Ge4SF6 in R3, No. 146, 4.5 GPa by rVV10 => lowest optical phonon at the zone centre (negative if imaginary) 77.70 cm⁻¹